First-principles data

| Crystal | Space group | System | expt. | Theory | Result |
|---|---|---|---|---|---|
| tetragonal Ag3 Ru2 Sc3 Zn4 | P4/mmm, tetragonal | - | - | r2SCAN | theoretical density 7.84 g cm⁻³; decomposition energy ΔE$_{d}$ (compound minus competing phases) 11 meV atom⁻¹; cohesive energy (E$_{coh}$) 3.58 eV/atom; DOS at E$_{F}$ 0.32 per eV per atom |
| AuCu3-type ScIn3 | Pm-3m | - | - | r2SCAN | theoretical density 7.14 g cm⁻³; decomposition energy ΔE$_{d}$ (compound minus competing phases) -18 meV atom⁻¹; cohesive energy (E$_{coh}$) 3.20 eV/atom; DOS at E$_{F}$ 0.52 per eV per atom |
| monoclinic Ga4 Li1 O8 V1 | C2/m, monoclinic | - | - | r2SCAN+U | theoretical density 5.54 g cm⁻³; decomposition energy ΔE$_{d}$ (compound minus competing phases) 16 meV atom⁻¹ |
| TiV12 | I4/m | - | - | PBE | theoretical density 6.13 g cm⁻³; decomposition energy ΔE$_{d}$ (compound minus competing phases) 21 meV atom⁻¹; cohesive energy (E$_{coh}$) 5.35 eV/atom; DOS at E$_{F}$ 1.85 per eV per atom |
| cubic Co1 V3 | Pm$\bar{3}$n, cubic | - | - | r2SCAN | theoretical density 7.15 g cm⁻³; cohesive energy (E$_{coh}$) 4.85 eV/atom; DOS at E$_{F}$ 0.50 per eV per atom |
| triclinic Cl4 Cr1 Cu1 | P1, triclinic | - | - | r2SCAN | theoretical density 2.91 g cm⁻³; cohesive energy (E$_{coh}$) 3.12 eV/atom |
| Li2Fe5S8 | P2 | - | - | r2SCAN | theoretical density 3.03 g cm⁻³; decomposition energy ΔE$_{d}$ (compound minus competing phases) 21 meV atom⁻¹; cohesive energy (E$_{coh}$) 4.07 eV/atom |
| CeIrAl4Si2 | P4/mmm | - | - | r2SCAN | theoretical density 5.73 g cm⁻³; decomposition energy ΔE$_{d}$ (compound minus competing phases) -64 meV atom⁻¹; cohesive energy (E$_{coh}$) 5.05 eV/atom; DOS at E$_{F}$ 0.31 per eV per atom |
| hexagonal Cu1 Ni1 Th1 | P6/mmm, hexagonal | - | - | r2SCAN | theoretical density 10.45 g cm⁻³; decomposition energy ΔE$_{d}$ (compound minus competing phases) 14 meV atom⁻¹; cohesive energy (E$_{coh}$) 5.11 eV/atom; DOS at E$_{F}$ 0.69 per eV per atom |
| hexagonal Ag3 Cu2 La1 | P6/mmm, hexagonal | - | - | r2SCAN | theoretical density 8.59 g cm⁻³; cohesive energy (E$_{coh}$) 3.49 eV/atom; DOS at E$_{F}$ 0.63 per eV per atom |
| tetragonal Cl2 Pt4 Se3 | I$\bar{4}$m2, tetragonal | - | - | r2SCAN+rVV10 | theoretical density 9.21 g cm⁻³; decomposition energy ΔE$_{d}$ (compound minus competing phases) 33 meV atom⁻¹; cohesive energy (E$_{coh}$) 4.34 eV/atom |
| monoclinic C1 I1 U1 | C2/m, monoclinic | NSP calculation | - | r2SCAN+rVV10 | theoretical density 9.05 g cm⁻³; cohesive energy (E$_{coh}$) 5.61 eV/atom; DOS at E$_{F}$ 0.964 per eV per atom |
| Mg5Au2P4 | P-42m | - | - | PBE | theoretical density 4.70 g cm⁻³; decomposition energy ΔE$_{d}$ (compound minus competing phases) 120 meV atom⁻¹; cohesive energy (E$_{coh}$) 2.95 eV/atom; DOS at E$_{F}$ 0.03 per eV per atom |
| trigonal Co1 Mo3 N4 | P$\bar{3}$m1, trigonal | - | - | PBE | theoretical density 8.55 g cm⁻³; decomposition energy ΔE$_{d}$ (compound minus competing phases) 71 meV atom⁻¹; cohesive energy (E$_{coh}$) 5.90 eV/atom; DOS at E$_{F}$ 0.53 per eV per atom |
| cubic Cs2 Pt1 Xe1 | Fm$\bar{3}$m, cubic | - | - | r2SCAN+rVV10 | theoretical density 6.23 g cm⁻³; cohesive energy (E$_{coh}$) 1.94 eV/atom |
| tetragonal Ru2 Si2 Tb1 | I4/mmm, tetragonal | - | - | r2SCAN | theoretical density 8.37 g cm⁻³; decomposition energy ΔE$_{d}$ (compound minus competing phases) -174 meV atom⁻¹; DOS at E$_{F}$ 0.42 per eV per atom |
| orthorhombic Cr1 Ni1 Rh1 | Imm2, orthorhombic | - | - | r2SCAN | theoretical density 9.53 g cm⁻³; decomposition energy ΔE$_{d}$ (compound minus competing phases) 64 meV atom⁻¹; cohesive energy (E$_{coh}$) 4.56 eV/atom; DOS at E$_{F}$ 0.88 per eV per atom |
| orthorhombic Cr1 O3 V1 | Ibca, orthorhombic | - | - | r2SCAN+U | theoretical density 4.91 g cm⁻³; decomposition energy ΔE$_{d}$ (compound minus competing phases) 23 meV atom⁻¹ |
| monoclinic Cu$_{2}$ZnSiS$_{4}$ (copper zinc silicon sulfide) | Pc, monoclinic | - | Cu2ZnSiS4 (wurtz-stannite, Pmn21): density 3.968 g/cm³ (300 K, X-ray) | r2SCAN | theoretical density 4.04 g cm⁻³; decomposition energy ΔE$_{d}$ (compound minus competing phases) -17 meV atom⁻¹; cohesive energy (E$_{coh}$) 3.90 eV/atom |
| Nb2CAs MAX phase | P63/mmc | - | density 8.025 g/cm³ (theoretical density from lattice parameters) | PBE | theoretical density 7.84 g cm⁻³; decomposition energy ΔE$_{d}$ (compound minus competing phases) -36 meV atom⁻¹; cohesive energy (E$_{coh}$) 6.87 eV/atom; DOS at E$_{F}$ 0.38 per eV per atom |
| davemaoite (calcium metasilicate) | Pm$\bar{3}$m, cubic | - | density 4.23 g/cm³ (perovskite, 298 K) | r2SCAN | theoretical density 4.24 g cm⁻³; decomposition energy ΔE$_{d}$ (compound minus competing phases) 195 meV atom⁻¹; cohesive energy (E$_{coh}$) 6.14 eV/atom |
| rhombohedral Bi1 Cs1 S2 | R$\bar{3}$m, rhombohedral | - | - | r2SCAN+rVV10 | theoretical density 5.60 g cm⁻³; decomposition energy ΔE$_{d}$ (compound minus competing phases) -27 meV atom⁻¹; cohesive energy (E$_{coh}$) 3.30 eV/atom |
| monoclinic FeCl$_{2}$ (ferrous chloride) | C2/m, monoclinic | - | FeCl2 (lawrencite, R-3m): density 3.16 g/cm³ (specific gravity) | r2SCAN+U+rVV10 | theoretical density 3.25 g cm⁻³; decomposition energy ΔE$_{d}$ (compound minus competing phases) -260 meV atom⁻¹ |
| rhombohedral Li2 Se3 Sn1 | R$\bar{3}$, rhombohedral | - | Li2 Se3 Sn1 (monoclinic): density 4.078 g/cm³ (single crystal, calculated from X-ray cell) | r2SCAN+rVV10 | theoretical density 4.95 g cm⁻³; cohesive energy (E$_{coh}$) 3.40 eV/atom |
| TlPb2Br5 | I4/mcm | - | - | r2SCAN+rVV10 | theoretical density 6.89 g cm⁻³; decomposition energy ΔE$_{d}$ (compound minus competing phases) -13 meV atom⁻¹; cohesive energy (E$_{coh}$) 3.04 eV/atom |
| CuAlB4 | P6/mmm | - | - | r2SCAN | theoretical density 4.40 g cm⁻³; decomposition energy ΔE$_{d}$ (compound minus competing phases) 175 meV atom⁻¹; cohesive energy (E$_{coh}$) 5.29 eV/atom; DOS at E$_{F}$ 0.14 per eV per atom |
| LiCrMoF6 | C2/c | - | - | PBE | theoretical density 3.97 g cm⁻³; cohesive energy (E$_{coh}$) 4.47 eV/atom |
| hexagonal C2 Cr1 Sc1 | P6$_{3}$/mmc, hexagonal | NSP calculation | - | r2SCAN | theoretical density 4.91 g cm⁻³; cohesive energy (E$_{coh}$) 6.05 eV/atom; DOS at E$_{F}$ 0.43 per eV per atom |
| K3Hg2In3O8 | P-1 | - | - | r2SCAN | theoretical density 6.54 g cm⁻³; decomposition energy ΔE$_{d}$ (compound minus competing phases) 5 meV atom⁻¹; cohesive energy (E$_{coh}$) 3.55 eV/atom |
| half-Heusler GdNiBi | - | - | - | r2SCAN | theoretical density 10.32 g cm⁻³; cohesive energy (E$_{coh}$) 4.37 eV/atom |
| tetragonal Ag2 Li1 O4 V1 | I$\bar{4}$, tetragonal | - | - | r2SCAN | theoretical density 5.34 g cm⁻³; decomposition energy ΔE$_{d}$ (compound minus competing phases) 10 meV atom⁻¹; cohesive energy (E$_{coh}$) 4.60 eV/atom |
| tetragonal Au2 Cs2 Sn1 | I$\bar{4}$2d, tetragonal | - | - | r2SCAN | theoretical density 6.86 g cm⁻³; decomposition energy ΔE$_{d}$ (compound minus competing phases) -18 meV atom⁻¹; cohesive energy (E$_{coh}$) 2.72 eV/atom |